## orthorhombic (Pca2_1) Hf₀.₅Zr₀.₅O₂(001) ferroelectric capacitor with Mo(110) electrodes at zero bias, 8 cation planes thick, ordered alloy, bcc Mo strained to fit the film, abrupt single-domain model, polarization counted from cubic fluorite, with W in place of the metal of the electrode's first plane at its top interface, polarized toward the top interface, planes counted from the interface that the polarization points away from
r²SCAN+rVV10 results
remark: not checked against measurements
density of states at the Fermi level in cation plane 1: 0.095 per eV per cation
density of states at the Fermi level in cation plane 2: 0.0055 per eV per cation
density of states at the Fermi level in cation plane 3: 0.00027 per eV per cation
density of states at the Fermi level in cation plane 4: 2.3e-05 per eV per cation
density of states at the Fermi level in cation plane 5: 4.8e-05 per eV per cation
density of states at the Fermi level in cation plane 6: 0.00063 per eV per cation

## short-circuited metal-ferroelectric-metal capacitor with (001)-oriented Pca21 Hf₀.₅Zr₀.₅O₂ and RuAl(110) electrodes, 8 cation planes thick, ordered alloy, CsCl-type RuAl strained to fit the film, abrupt single-domain model, polarization counted from cubic fluorite, with 1/2 N added for each outermost cation at its top interface, polarized toward the top interface, planes counted from the interface that the polarization points away from
r²SCAN+rVV10 results
remark: not checked against measurements
density of states at the Fermi level in cation plane 1: 0.069 per eV per cation
density of states at the Fermi level in cation plane 2: 0.0038 per eV per cation
density of states at the Fermi level in cation plane 3: 0.00029 per eV per cation
density of states at the Fermi level in cation plane 4: 2.4e-05 per eV per cation
density of states at the Fermi level in cation plane 5: 2.5e-05 per eV per cation
density of states at the Fermi level in cation plane 6: 0.00029 per eV per cation

## Pt(111)/w-Al₀.₆₇Sc₀.₃₃N(0001)/Pt(111) capacitor in short circuit, 8 cation planes thick, ordered alloy with zigzag chains of the rarer cation, fcc Pt strained to fit the film, abrupt single-domain model, with Sc in place of all the outermost cations at its top interface, polarized away from the top interface, planes counted from the interface that the polarization points away from
r²SCAN+rVV10 results
remark: not checked against measurements
density of states at the Fermi level in cation plane 1: 0.040 per eV per cation
density of states at the Fermi level in cation plane 2: 0.0026 per eV per cation
density of states at the Fermi level in cation plane 3: 0.00032 per eV per cation
density of states at the Fermi level in cation plane 4: 0.00010 per eV per cation
density of states at the Fermi level in cation plane 5: 0.00037 per eV per cation
density of states at the Fermi level in cation plane 6: 0.00082 per eV per cation

## shorted capacitor of tetragonal (P4mm) BaTiO₃ (001) on SrO-ended SrRuO₃(001) and under Au(001), N = 17 cation planes, TiO₂ termination, cubic-perovskite SrRuO₃ and fcc Au strained into registry with the film, abrupt monodomain model, down-polarized, counting from the top interface
r²SCAN+rVV10 results
remark: not checked against measurements
density of states at the Fermi level in cation plane 1: 0.051 per eV per cation
density of states at the Fermi level in cation plane 2: 0.0024 per eV per cation
density of states at the Fermi level in cation plane 3: 0.0046 per eV per cation
density of states at the Fermi level in cation plane 4: 4.7e-05 per eV per cation
density of states at the Fermi level in cation plane 5: 0.00033 per eV per cation
density of states at the Fermi level in cation plane 6: 2.3e-06 per eV per cation

## wurtzite Zn₀.₆₇Mg₀.₃₃O(0001) sandwiched between short-circuited N-terminated WN(0001) electrodes, t = 8 cation planes, ordered alloy with the scarcer cation in zigzag chains, WN (NiAs structure) with in-plane lattice set to the film's, abrupt interfaces, single ferroelectric domain, plane index counted from the interface P is directed away from
r²SCAN+rVV10 results
remark: not checked against measurements; an electrode reconstructed
density of states at the Fermi level in cation plane 1: 0.26 per eV per cation
density of states at the Fermi level in cation plane 2: 0.35 per eV per cation
density of states at the Fermi level in cation plane 3: 0.093 per eV per cation
density of states at the Fermi level in cation plane 4: 0.028 per eV per cation
density of states at the Fermi level in cation plane 5: 0.0097 per eV per cation
density of states at the Fermi level in cation plane 6: 0.0060 per eV per cation

## zero-bias junction of FE Hf₀.₅Zr₀.₅O₂(001) (Pca2_1) with N-terminated HfN(111) on both sides, 8-cation-plane film, ordered alloy, HfN (rock salt) strained in-plane to the film, abrupt interfaces, single domain, P referenced to cubic fluorite, plane 1 at the interface P points away from
r²SCAN+rVV10 results
remark: not checked against measurements; the electrode is strained by up to 5.3%; an electrode reconstructed
density of states at the Fermi level in cation plane 1: 0.00024 per eV per cation
density of states at the Fermi level in cation plane 2: 1.9e-05 per eV per cation
density of states at the Fermi level in cation plane 3: 1.3e-05 per eV per cation
density of states at the Fermi level in cation plane 4: 0.00020 per eV per cation
density of states at the Fermi level in cation plane 5: 0.00086 per eV per cation
density of states at the Fermi level in cation plane 6: 0.015 per eV per cation

## zero-bias junction of FE Hf₀.₅Zr₀.₅O₂(001) (Pca2_1) with Ta-terminated TaC(111) on both sides, 8 cation planes thick, ordered alloy, rock-salt TaC strained to fit the film, abrupt single-domain model, polarization counted from cubic fluorite, polarized from bottom to top, with one O moved from the film's outermost layer into the electrode at the top interface, one per 79 Å², neutral cell, planes counted from the interface that the polarization points away from
r²SCAN+rVV10 results
remark: not checked against measurements; an electrode reconstructed; the defect may be spread over several sites
density of states at the Fermi level in cation plane 1: 0.19 per eV per cation
density of states at the Fermi level in cation plane 2: 0.013 per eV per cation
density of states at the Fermi level in cation plane 3: 0.00084 per eV per cation
density of states at the Fermi level in cation plane 4: 7.7e-05 per eV per cation
density of states at the Fermi level in cation plane 5: 3.8e-05 per eV per cation
density of states at the Fermi level in cation plane 6: 0.00046 per eV per cation

## short-circuited Pt/o-Hf₀.₅Zr₀.₅O₂/Pt heterostructure (polar Pca2_1 phase, all layers (111)-oriented), 6 cation planes thick, ordered alloy, fcc Pt strained to fit the film, abrupt single-domain model, polarization counted from cubic fluorite, with Y in place of all the outermost cations and 1/2 O removed for each outermost cation at its top interface, polarized away from the top interface, planes counted from the interface that the polarization points away from
r²SCAN+rVV10 results
remark: not checked against measurements
density of states at the Fermi level in cation plane 1: 0.039 per eV per cation
density of states at the Fermi level in cation plane 2: 0.0012 per eV per cation
density of states at the Fermi level in cation plane 3: 5.9e-05 per eV per cation
density of states at the Fermi level in cation plane 4: 0.00011 per eV per cation
density of states at the Fermi level in cation plane 5: 0.0021 per eV per cation
density of states at the Fermi level in cation plane 6: 0.031 per eV per cation

## orthorhombic (Pca2_1) Hf₀.₅Zr₀.₅O₂(001) ferroelectric capacitor with W(110) electrodes at zero bias, 8 cation planes thick, ordered alloy, bcc W strained to fit the film, abrupt single-domain model, polarization counted from cubic fluorite, with Sr in place of all the outermost cations and 1 O removed for each outermost cation at its top interface, polarized away from the top interface, planes counted from the interface that the polarization points away from
r²SCAN+rVV10 results
remark: not checked against measurements
density of states at the Fermi level in cation plane 1: 0.047 per eV per cation
density of states at the Fermi level in cation plane 2: 0.0022 per eV per cation
density of states at the Fermi level in cation plane 3: 0.00015 per eV per cation
density of states at the Fermi level in cation plane 4: 1.8e-05 per eV per cation
density of states at the Fermi level in cation plane 5: 5.7e-05 per eV per cation
density of states at the Fermi level in cation plane 6: 0.00061 per eV per cation